Computed values

2H delafossite AgAlO₂
functional: DFT-LDA
remark: doubtful
hole effective mass mh* harmonically averaged over directions: 2.464 m0

monoclinic Al₃GaS₄Se₂ (Cm)
functional: GGA-PBEsol
remark: doubtful
hole effective mass mh* harmonically averaged over directions: 1.903 m0

Cu2CdI4 (P-42m)
functional: GGA-PBEsol
hole effective mass mh* harmonically averaged over directions: 0.538 m0
G_Hill: 10.50 GPa
E_VRH: 27.51 GPa
second-order elastic constant C11: 33.82 GPa
second-order elastic constant C12: 21.74 GPa

tetragonal Li₂InGaTe₄ (lithium indium gallium telluride) (I4̄)
functional: GGA-PBEsol
hole effective mass mh* harmonically averaged over directions: 0.362 m0
G_Hill: 11.35 GPa
E_VRH: 29.95 GPa
second-order elastic constant C11: 36.69 GPa
second-order elastic constant C12: 19.95 GPa